Simulation summary

[HSEsol+SOC] ordered In0.2Al0.8Sb0.2As0.8 (space group R3m, No. 160), +0.5% biaxial strain in the (11-20) plane: calculated E_g = 1.13 eV
[TM] ordered Ga0.75Al0.25As0.5Sb0.5 (space group Pmm2, No. 25): calculated E_g = 0.31 eV
[HSE03] yttrium gallium silicide (YGa2Si2) (space group C2/m, No. 12): calculated E_g = 0.00 eV
[r²SCANh] ordered Cd0.5Hg0.5S (space group Pmc21, No. 26): calculated E_g = 1.25 eV
[SCAN+rVV10] CoSi2 (cobalt disilicide) (space group I4/mcm, No. 140), at 3 GPa: calculated E_g = 0.00 eV
[HSE] Zr4SiC2P (space group P-6m2, No. 187): calculated E_g = 0.00 eV
[HSE] BaGa4 (space group I4/mmm): calculated E_g = 0.00 eV
[HISS+SOC] Mo4SiC2P (space group P-6m2, No. 187): calculated E_g = 0.00 eV
[HSE06+D3(BJ)] AlCl3 (aluminum chloride) (space group R-3, No. 148), at 3 GPa: calculated E_g = 6.73 eV
[SCAN+rVV10] CaN6 (space group P21/m): calculated E_g = 3.84 eV
[DFT-LDA] ordered AlAs0.25Sb0.75 (space group P3m1, No. 156), +3% uniaxial strain along [0001] (remark: doubtful: the gap is so narrow that the bands may be crossed or inverted): calculated E_g = 0.14 eV
[HSE] intermetallic Cd2Al (space group P-62m, No. 189), on the lattice of Ag2Al: calculated E_g = 0.00 eV